Calculated properties

We ran r2SCAN+SOC on a neutral Ge vacancy (site 3 of 3) in Ge5Si7 [P2] (48-atom cell, Ge-rich) (remark: doubtful: it includes the strain energy of another functional's geometry) and found that its formation energy is 3.8 eV. When Y₂CoNi₃Si₄ [P4̄m2] is calculated with r²SCAN, the cell length a is 3.932 Å, the cell parameter along the c axis is 9.475 Å, the crystal density is 5.954 g/cm³, the mean distance to the closest neighbouring atom is 2.447 Å and the average distance between Si and its 4 nearest neighbours is 2.304 Å. When Ni substituting for Ir in CrIr3 [Pm-3m] (16.7% Ni) is calculated with DFT-LDA, the DOS within ~0.4 eV of EF is 1.042 states/eV per atom, the spin polarization near the Fermi level is 33.77 %, the M_tot per cell is 2.279 Bohr magnetons and the maximum local spin moment is 1.411 Bohr magnetons. We ran HISS on SnSi6 [Cm] and found that its theoretical largest energy gap near the Fermi level is 0.602 eV and its theoretical HOMO-LUMO gap is 0.602 eV. We ran r2SCAN+D3(BJ) on a neutral Nb vacancy in BaTi2Nb2O6 [P4/mmm] (33-atom cell, from the pure elements) and found that its formation energy is 2.6 eV. We ran HSE on ordered InP₀.₁₂₅As₀.₇₅Sb₀.₁₂₅ [Fmm2] and found that its theoretical largest energy gap near the Fermi level is 0.378 eV and its theoretical HOMO-LUMO gap is 0.378 eV. When a (110)-oriented slab of Ba₂AuP (about 8 Å thick (on the ordered crystal's own axes)) is calculated with r²SCAN, the theoretical band-gap energy is 0.5 eV. When a (001)-oriented rock-salt CrN surface (4.1 Å film) is calculated with GGA-PBEsol (remark: not the ground state), the film thickness t from the outermost nuclear positions is 2.124 Å. We ran MVS on CuZnAs [P3̄m1] and found that its DOS within ~0.2 eV of EF is 0.216 states/eV per atom. We ran r²SCAN on a (112̄0)-oriented slab of SrAgCu (about 11 Å thick, with Pd for the outermost Ag) (remark: doubtful) and found that its DOS within ~0.2 eV of EF is 0.329 states/eV per atom. We ran HSE on a P atom occupying an As lattice site in BaGe₂As₂ [P4₂mc] (6.25% P) and found that its theoretical largest energy gap near the Fermi level is 0.724 eV and its theoretical HOMO-LUMO gap is 0.724 eV. When the (11-20) surface of Ta2NbWC3 [R3m] (7.7 Å film) is calculated with HSE, the DOS within ~0.2 eV of EF is 0.448 states/eV per atom. We ran r²SCAN on a (100)-oriented LaFe₂PN surface [Cmcm] (7.5 Å film) and found that its E_vac − EF is 3.5 eV. We ran GGA-PBEsol on Sc₆As₂S [C2/m] (remark: without LO-TO splitting) and found that its highest Γ-point phonon frequency is 392 cm⁻¹. We ran PET-MAD-S 1.6 (machine-learned potential) on a (100)-oriented Rb₂NaLaF₆ surface [I4/m] (9.5 Å film) and found that its γ_surf is 0.5 J m-2. We ran HSE06+D3 on In₂GaTeSe₂ [Cm] and found that its cell length a is 21.05 Å, its cell length b is 4.046 Å, its cell parameter along the c axis is 9.069 Å, its crystal density is 5.210 g/cm³, its mean distance to the closest neighbouring atom is 2.623 Å and its lattice angle β of the conventional cell is 105.1 degrees. We ran BEEF-vdW on the (100) surface of BaCoAuP [P4/nmm] (3.8 Å film) and found that its E_vac − EF is 4.3 eV. We ran GGA-PBEsol on Sc₅SbTe₄ [I4/m] and found that its bulk modulus B0 is 70 GPa. When Pb substituting for La in MgLa2GeO6 [R-3] (1 in 6) is calculated with MS0, the M_tot per cell is 1 Bohr magnetons and the maximum local spin moment is 0.202 Bohr magnetons. When MgO [Ibam] is calculated with HSE, the theoretical largest energy gap near the Fermi level is 4.822 eV and the theoretical HOMO-LUMO gap is 4.822 eV. Measurements on MgO (rock-salt, Fm-3m) find a band gap of 7.8 eV (approximate). We ran r2SCAN+rVV10 on a (010)-oriented Pb₂FeBiO₆ surface [C2/m] (8.5 Å film) (remark: not the ground state) and found that its magnetic moment is 0.4 μB per atom. We ran HSE on Co substituting for Mg in MgVO3 [Cmcm] (1 in 6) and found that its substitutional energy is 2.8 eV. We ran r2SCAN+rVV10 on In substituting for Zn in Ca3ZnMnO6 [R-3c] (1 in 4) (remark: not the ground state; doubtful: the run may have ended in a false, metastable or unconverged electronic or spin state) and found that its M_tot per cell is 11 Bohr magnetons and its maximum local spin moment is 2.470 Bohr magnetons. When a (112̄0)-oriented Ru₃PtAl₄ surface [R3̄m] (6.3 Å film) is calculated with PET-MAD-S 1.6 (machine-learned potential), the γ_surf is 2.4 J m-2. We ran PET-MAD-S 1.6 (machine-learned potential) on P substituting for C (site 7 of 8) in W3Si5C8 [Pm] (1 in 16) and found that its substitutional energy is 0.4 eV. When La₃YBiSb₃ [Amm2] is calculated with HSE, the theoretical band-gap energy is 0.0 eV. We ran GGA-PBEsol on a (110)-oriented MnCo₃B₂ surface [Fmm2] (7.2 Å film) and found that its E_vac − EF is 4.6 eV. We ran GGA-PBEsol on a Mn atom occupying a Co lattice site in CoNi₂Ga₃ [P4/mmm] (1 in 4) and found that its DOS within ~0.4 eV of EF is 0.579 states/eV per atom, its spin polarization near the Fermi level is 2.50 %, its M_tot per cell is 0.260 Bohr magnetons and its maximum local spin moment is 0.351 Bohr magnetons. We ran HSE on a (112̄0)-oriented Sc₂N surface [R3̄m] (9.6 Å film) (remark: doubtful: it includes the strain energy of another functional's geometry) and found that its γ_surf is 1.7 J m-2. We ran GGA-PBEsol on a (001)-oriented MnIr₂Ni₆ surface [P1̄] (21.6 Å film) (remark: not the ground state) and found that its γ_surf is 2.8 J m-2. We ran HISS on a (110)-oriented Nb₅Mo surface [P4/mmm] (4.6 Å film) and found that its theoretical band-gap energy is 0.0 eV. When Hf₄NbC₅ [I4/m] is calculated with GGA-PBEsol, the average volume per atom is 12 A^3/atom.